ωB97X-D3(BJ) run on gaseous SiHClI2, name: chlorodiiodosilane finished: Si–H distance = 1.469 Å, Si–Cl distance = 2.035 Å, r(Si-I) (center to ligand) = 2.398 Å, θ(Cl–Si–H) = 109 °, narrowest Cl–Si–I angle = 109 °, widest Cl–Si–I angle = 110 °